MnBiSe2Br (Pnma), (010)-oriented surface, 8.0 Å thick layer / r2SCAN+rVV10 (remark: not the ground state) / magnetic moment per atom: 1.00 Bohr magnetons per atom